First-principles data

Formula; System; Method; Remark; Harmonic vibrational frequency [cm^-1]
α-cristobalite SiO2(101) with 4.9 single silanols per nm²; "band of the torsion of OH bonded to Si (mixed with the bend of OH bonded to In; one mode per cell) at the reacting site before the step In-O-H* + HfCl4 → In-O-HfCl3* + HCl (earlier: InMe3 binds at O-H and loses Me as CH4, then H2O replaces the grafted group's Me with OH, releasing CH4 (twice)), 1.6 nm² cell"; rev-vdW-DF2; "such values missed their lab check in r2SCAN+rVV10; less sure, as it couples to atoms that were held"; 737